Calculated properties

Formula & Space group & System & Method & Conduction band minimum below the vacuum level [eV] \\
\hline
Na2TlPS4 & I-42m & (100) surface, 14.1 Å film & DFT-HSE06 & 2.96 \\
Cu2MoSe4 & No. 121 & ultrathin sheet, 3L & DFT-r2SCAN & 4.39 \\
Na3Ca2TaO6 & Fddd & (001) surface, 9.8 Å film & DFT-r2SCAN & 0.73 \\
Ba2MgO3 & No. 15 & (001)-oriented surface, 18.7 Å thick & HISS & 1.01 \\